Simulation summary

Task: estimate the transition-state theory on optB88-vdW//r2SCAN+rVV10 (no better than guessing on published processes) result for the initial uptake of bis(cyclopentadienyl)ruthenium after the inhibitor butylphosphonic acid (100 Pa; a layer with a one-molecule gap in each cell wherever it stays) on bare TiN(100) versus amorphous SiO2 with 4.1 OH per nm² (precursor at 10 Pa) (remark: r2SCAN+rVV10 missed its lab check on sticking probabilities; first steps on ideal surfaces, not a film's selectivity; one patch of a glass that a learned potential made; the slab has a lower form; this approach missed its lab check on selectivity; uptake on TiN(100) may be too low).
Answer: log₁₀ of the uptake selectivity ratio, TiN(100) over SiO2, at 250 °C -9.8 and log₁₀ of the uptake selectivity ratio, TiN(100) over SiO2, at 350 °C -8.2